## Ca3Ir2B (C2/c), neutral Ca-on-Ir antisite, 24-atom cell, from the pure elements
r2SCAN+SOC results
remark: doubtful: it includes the strain energy of another functional's geometry
defect formation energy: 2.97 eV